At the GGA-PBEsol level, TaIrO4 (C2/m) (remark: doubtful) shows a directionally averaged hole effective mass (harmonic mean) of 0.586 mₑ.

At the LAK level, AgTeI (C2/m, #12) shows a directionally averaged hole effective mass (harmonic mean) of 1.770 mₑ.

At the r²SCAN level, Zn5S4Te (I-4, #82) shows a directionally averaged hole effective mass (harmonic mean) of 0.382 mₑ.

At the r²SCAN+SOC level, Sc2Te3 (R-3, #148) (remark: doubtful: the gap is so narrow that the bands may be inverted) shows a directionally averaged hole effective mass (harmonic mean) of 0.168 mₑ.

According to BEEF-vdW, CdSnCl6 (R-3, #148) (remark: doubtful) has a directionally averaged hole effective mass (harmonic mean) of 2.306 mₑ.

According to SCAN, Mg4CdTe5 (R3m, #160) has a directionally averaged hole effective mass (harmonic mean) of 0.402 mₑ.

At the rev-vdW-DF2 level, a sheet of AsP5 (Cm) (3 layers) shows a directionally averaged hole effective mass (harmonic mean) of 0.315 mₑ.

At the TASK level, Cs3K3Te2SSe3 (R3, #146) (remark: doubtful) shows a directionally averaged hole effective mass (harmonic mean) of 3.671 mₑ.

According to r²SCAN+D4+SOC, BaLaAgS3 (P2_1/m, #11) has a directionally averaged hole effective mass (harmonic mean) of 0.797 mₑ.

According to DFT-LDA, HfTeHI (R3m, #160) has a directionally averaged hole effective mass (harmonic mean) of 0.574 mₑ.

At the PBEsol+D3(BJ) level, Al5Ga3Ge4O20 (P1, #1) shows a directionally averaged hole effective mass (harmonic mean) of 2.848 mₑ.

According to GGA-PBEsol, K2ScSbTe4 (P2/m, #10) (remark: doubtful) has a directionally averaged hole effective mass (harmonic mean) of 0.531 mₑ.

At the r²SCAN+D3(BJ) level, Mg2BrI3 (Pm, #6) shows a directionally averaged hole effective mass (harmonic mean) of 0.716 mₑ.

At the r²SCAN+D3(BJ)+SOC level, a sheet of TeSe2 (C2) (5 layers) shows a directionally averaged hole effective mass (harmonic mean) of 0.330 mₑ.

According to LAK, InAl4As4Sb (Cm) has a directionally averaged hole effective mass (harmonic mean) of 0.274 mₑ.

According to GGA-PBEsol, Cu4Zn2TiGeS8 (Pm, #6) has a directionally averaged hole effective mass (harmonic mean) of 0.853 mₑ, a median optical excitation energy of 3.570 eV and a mixing energy relative to Cu2ZnTiS4 and Cu2ZnGeS4 in the Pmn21 structure of 0.393 meV per atom.

According to rVV10, a freestanding sheet of Hf3TiS4Se4 (Cm, #8) (2L) (remark: doubtful: the gap is so narrow that the bands may be inverted) has a directionally averaged hole effective mass (harmonic mean) of 0.181 mₑ.

At the GGA-PBEsol level, Cs2NaAs (P63/mmc) (remark: doubtful: it relaxed to a cell whose proportions differ from the given one's by over 8%) shows a directionally averaged hole effective mass (harmonic mean) of 2.463 mₑ, a G_VRH of 7.16 GPa, a Young's modulus E in the Hill approximation of 17.82 GPa, an elastic stiffness coefficient c11 of 26.93 GPa, an elastic stiffness coefficient c12 of 10.42 GPa and an elastic stiffness coefficient c13 of 8.86 GPa.

At the r²SCAN level, MgPdO3 (R-3, #148) shows a directionally averaged hole effective mass (harmonic mean) of 3.044 mₑ, a G_VRH of 81.27 GPa, a Young's modulus E in the Hill approximation of 211.1 GPa, an elastic stiffness coefficient c11 of 299.8 GPa, an elastic stiffness coefficient c12 of 133.4 GPa and an elastic stiffness coefficient c13 of 120.2 GPa.

At the r²SCAN+SOC level, Cs2GeI4 (I4/mmm, #139) shows a directionally averaged hole effective mass (harmonic mean) of 0.141 mₑ.

At the r²SCAN level, Ca6HfSe2S6 (Fm-3m, #225) shows a directionally averaged hole effective mass (harmonic mean) of 0.639 mₑ, a G_VRH of 35.76 GPa, a Young's modulus E in the Hill approximation of 87.44 GPa, an elastic stiffness coefficient c11 of 114.9 GPa, an elastic stiffness coefficient c12 of 21.38 GPa and an elastic stiffness coefficient c44 of 29.84 GPa.

According to GGA-PBEsol, Sr5N2Se2 (C2/m, #12) has a directionally averaged hole effective mass (harmonic mean) of 1.461 mₑ, a G_VRH of 22.93 GPa, a Young's modulus E in the Hill approximation of 59.34 GPa, a frequency of the highest optical mode at Γ in the computed cell of 365.6 cm⁻¹, a Hill-averaged Poisson ratio of 0.294 and a polycrystalline longitudinal elastic wave velocity vl of 4.193 km/s.

At the BLYP+D3(BJ) level, Ba4ZnCdAs2Sb2 (Cm, #8) (remark: doubtful: the gap is so narrow that the bands may be inverted) shows a directionally averaged hole effective mass (harmonic mean) of 0.245 mₑ.

According to DFT-LDA, BaSrSnTiO6 (F-43m, #216) (remark: doubtful) has a directionally averaged hole effective mass (harmonic mean) of 1.052 mₑ.